First-principles data

Zn₂V₅C₃ (R3̄m, #166) / r²SCAN / atomic volume: 11.3 Å3/atom
ZnEuFrTe₃ (Cmcm, #63) / r²SCAN+rVV10 / atomic volume: 37.7 Å3/atom
Ga₆Pt₃Ca (P2₁/m, #11) / r²SCAN / atomic volume: 17.8 Å3/atom
In₄Pd₂CeNa (Amm2, #38) / r²SCAN / atomic volume: 22.7 Å3/atom